HSE06 on r2SCAN+rVV10 geometries predicts that non-polar orthorhombic (Pbcn) HfO2 with C on 3.12% of the anion sites and compensating vacancies on 3.12% of the O sites (stress-free, Hf32C2O60 cell) (remark: not checked against measurements) has a highest filled level relative to the polar Pca21 phase's (aligned at the anions) of -2.20 eV and a lowest empty level relative to the polar Pca21 phase's (aligned at the anions) of -0.32 eV. HSE06 on r2SCAN+rVV10 geometries gives P21/c Hf0.5Zr0.5O2 with 6.25% of the cations replaced by La and 3.12% by W (fully relaxed Zr15Hf14La2WO64 supercell, one special quasi-random structure) (remark: not checked against measurements) a highest filled level relative to the polar Pca21 phase's (aligned at the anions) of 0.01 eV and a lowest empty level relative to the polar Pca21 phase's (aligned at the anions) of -0.07 eV. HSE06 on r2SCAN+rVV10 geometries predicts that antipolar orthorhombic (Pbca) ZrO2 with Ge on 6.25% of the cation sites and Sn on 6.25% of the cation sites (stress-free, one quasi-random Zr28Ge2Sn2O64 cell) (remark: not checked against measurements) has a highest filled level relative to the polar Pca21 phase's (aligned at the anions) of 0.12 eV and a lowest empty level relative to the polar Pca21 phase's (aligned at the anions) of -0.34 eV. HSE06 on r2SCAN+rVV10 geometries predicts that P42/nmc-phase ZrO2 whose cation sites are 3.12% La and whose anion sites are 1.56% H (fully relaxed Zr31LaO63H supercell, one special quasi-random structure) (remark: not checked against measurements) has a highest filled level relative to the polar Pca21 phase's (aligned at the anions) of 0.10 eV and a lowest empty level relative to the polar Pca21 phase's (aligned at the anions) of 0.11 eV.